Task: estimate the r²SCAN-L result for Sn4S2Se5Te (space group P3m1).
Answer: density of states within about 0.4 eV of the Fermi level 0.148 states/eV per atom

Q: What does DFT-PBEsol give for WC$_2$ (space group R$\bar{3}$m)?
A: The density of states within about 0.4 eV of the Fermi level is 0.269 states/eV per atom.

Task: estimate the DFT-HSE06 result for TaMoVCrC$_2$ (space group Pm) (1/1 superlattice).
Answer: theoretical band gap 0.00 eV

Q: What does DFT (LDA) give for HfNiAuAl (space group P$\bar{3}$m1) (remark: doubtful: it includes the strain energy of another functional's geometry)?
A: The energy of formation is -0.64 eV per atom.

Task: estimate the DFT-r2SCAN result for ordered Sc$_{0.5}$In$_{0.5}$N (space group P$\bar{4}$2$_1$m) (2/2 superlattice).
Answer: mean electron mass 0.39 electron masses

Q: What does HSE03 give for Ni$_3$Pd$_3$Cd$_2$ (space group P$\bar{3}$m1) (2/2 superlattice) (remark: doubtful: the run may have ended in a false, metastable or unconverged electronic or spin state)?
A: The net moment is 0.32 μB per atom.

Q: What does DFT-r2SCAN give for IrSnPb (space group P4/mmm) (2/2 superlattice)?
A: The volume is 23.0 Å³ per atom.

Task: estimate the TPSS result for PdAu (space group Pm$\bar{3}$m) (1/1 superlattice).
Answer: volume 16.2 Å³ per atom